First-principles data

We ran LDA on Ga3AlP3N (Pm) (remark: doubtful: it includes the strain energy of another functional's geometry) and found that its alloy formation enthalpy from the Pm parent compounds Ga3AlP4 and Ga3AlN4 is 114.5 meV atom⁻¹.